r2SCAN predicts that tetragonal Cu8O7 (copper oxide) [I-4m2, No. 119] has an elastic tensor component C11 of 211 GPa, an elastic tensor component C12 of 58.8 GPa, an elastic tensor component C13 of 109 GPa, an elastic tensor component C33 of 305 GPa, an elastic tensor component C44 of 10.0 GPa and an elastic tensor component C66 of 4.7 GPa.

r2SCAN gives tetragonal Ru2ZnGe (ruthenium zinc germanide) [P4/mmm, No. 123] a m(Ru) of 0.31 μ_B.

r2SCAN predicts that monoclinic C2O2Rb [C2/m, No. 12] has a theoretical minimum direct band gap of 3.14 eV.

r2SCAN predicts that orthorhombic HfO2 (hafnium oxide) [Pbcn, No. 60] has an electron effective mass along c of 0.70 m₀, a m_e*[100] of 1.1 m₀ and an electron effective mass along b of 1.2 m₀.